Q: What does transition-state theory on optB88-vdW//r²SCAN+rVV10 give for the reaction O-H* + IMe → O* and (IMe·H)* (IMe = 1,3-dimethylimidazol-2-ylidene) on a-SiO2 with a surface OH coverage of 4.1 per nm² (surface cell area 1.45 nm², p = 10 Pa) (remark: r2SCAN+rVV10 missed its lab check on sticking probabilities; no saddle was found; one patch of a glass that a learned potential made; the reference surface relaxed to a lower form; the slab has a lower form)?
A: The base-10 logarithm of the per-site forward rate in s⁻¹ at 250 °C, assuming no reverse reaction is 4.4.

Q: What does r²SCAN+rVV10 give for the reaction Hf(NEtMe)4 → C12H31HfN4* + H* (by C-H scission; Hf(NEtMe)4 = tetrakis(ethylmethylamido)hafnium) at a full inhibitor layer of ethanol (bound by EtOH → C2H5O* + ½ H2; 4.7 per nm²) on bare Cu(111) (1.48 nm² cell) (remark: an unconfirmed saddle; the inhibitors move aside, over an unknown barrier)?
A: The Bader charge of the reacting Cu atom at the transition state is 0.18 e, the Bader charge of the reacting C atom at the transition state is -0.19 e and the Bader charge of the reacting H atom at the transition state is -0.11 e.

Q: What does HSE06 give for nitrogen vacancy near the Si4O5N2/Si(001) interface (interface 2, depth 1.0 Å into a-Si4O5N2, 3 silicon neighbors) (remark: one site in one model; the defect moves or rebonds away from this site)?
A: The total spin magnetization in charge state 0 is 1 μ_B, the nearest Si–Si spacing across the vacancy for q = 0 is 2.88 angstrom and the largest atomic Hirshfeld spin population, on Si, charge state 0 is 0.48 μ_B.

Task: estimate the rev-vdW-DF2 result for adsorbed CHOH on Si-terminated tetragonal MoSi2(112) (remark: the surface itself rearranges).
Answer: minimum adsorbate–surface C–Si distance 1.94 angstrom, d(C–H) in the adsorbate 1.10 angstrom, d(C–O) in the adsorbate 1.39 angstrom and d(O–H) in the adsorbate 0.98 angstrom

Task: estimate the PBEsol at r²SCAN's lattice result for N on O's site in wurtzite ZnO [P63mc] (charge -1, C3v symmetry).
Answer: average distance between the defect N atom and 4 neighboring Zn atoms 1.906 angstrom

Q: What does CCSD(T)//PBE0-D3(BJ) give for the gas-phase reaction Zr(iBu)Cl3 → ZrCl3 + iBu (remark: not checked against measurements)?
A: The bond dissociation enthalpy at 298 K is 286.5 kJ mol⁻¹.

Task: estimate the PBEsol + Boltzmann transport with a constant mean free path result for potassium copper sulfide (KCu4S3) [P4/mmm] (r2SCAN-optimized geometry) (remark: the same calculation in r2SCAN missed its lab check; so anisotropic that a polycrystal's value can lie far from the mean).
Answer: ordinary R_H (B ∥ a, B → 0, 295 K) 12.5 ×10⁻¹⁰ m³/C, ordinary part of the weak-field Hall coefficient at 295 K for H//c (R_H < 0 if electron-like) 6.17 ×10⁻¹⁰ m³/C and ordinary R_H at 295 K (low-field limit, directional average, negative if electron-like) 10.4 ×10⁻¹⁰ m³/C

Q: What does PBE0-D3(BJ)//ωB97X-D3(BJ) give for the gas-phase dissociative ionization e⁻ + MoOF → MoO⁺ + F + 2 e⁻ (remark: not checked against measurements; a ground state's spin is unsure)?
A: The reaction threshold energy from thermochemistry at 0 K is 13.48 eV.